RPBE predicts that W on Al's site in Ru2Al3 (I4/mmm) (the 2a Al site) (remark: not checked against measurements) has a formation energy above that of the most favorable W site, at the Ru-rich extreme where the formation energy of a native defect falls to zero of 0.00 eV, a formation energy above that of the most favorable W site, at the Al-rich extreme where the formation energy of a native defect falls to zero of 0.00 eV and a ΔEf relative to the most stable W site (midpoint chemical potentials) of 0.00 eV.
DFT-PBEsol predicts that W replacing Zr (W_Zr) in Al3Zr (zirconium trialuminide) (I4/mmm) (D023 structure) (remark: not checked against measurements) has a formation energy above that of the most favorable W site, at the Al-rich extreme where the formation energy of a native defect falls to zero of 0.00 eV, a formation energy above that of the most favorable W site, at the Zr-rich extreme where the formation energy of a native defect falls to zero of 1.10 eV and a ΔEf relative to the most stable W site (midpoint chemical potentials) of 0.00 eV.